## Cd₅SeTe₄ (Imm2)
SCAN+rVV10 results
volume per atom: 33.1 Å³/atom

## Ag5Cu (Pmmm)
EAM (force field) results
volume per atom: 16.4 Å³/atom

## RuPb₄P₄ (P1)
HSE06 hybrid DFT results
volume per atom: 23.9 Å³/atom

## Ti₂MoGa (P4/mmm)
r2SCAN meta-GGA results
volume per atom: 15.7 Å³/atom

## Ge3N4 (I-43d)
MS-PBEl results
volume per atom: 11.3 Å³/atom

## copper metavanadate (P1̄), -1% uniaxial deformation along [001]
HSE06 hybrid DFT results
volume per atom: 13.1 Å³/atom

## Cs₂InBr₅ (P4/mmm)
optB88-vdW results
volume per atom: 40.8 Å³/atom

## Sr₃PdAs₄ (Immm)
DFT (PBEsol) results
volume per atom: 26.4 Å³/atom

## K3RbGe2As4 (Cm)
r2SCAN meta-GGA results
volume per atom: 31.7 Å³/atom

## Mo₃N (P6₃22)
r²SCAN+SOC results
volume per atom: 13.1 Å³/atom

## GaAlSb2 (P21/m)
PET-OMAD-S (machine-learned potential) results
volume per atom: 29.2 Å³/atom

## AsP (P3̄m1)
r²SCAN+D3(BJ) results
volume per atom: 22.9 Å³/atom